First-principles data

Task: estimate the HSE06+D3(BJ)//r2SCAN+rVV10 result for a 2-atom Ir cluster on α-cristobalite SiO2(101) with 4.9 F per nm² (unreacted with the surface) (remark: the same calculation in r2SCAN+rVV10 missed its lab check; rests on an intact structure that is metastable against reacting with the surface).
Answer: energy of the heaped or upright form less the flat-lying form 0.08 eV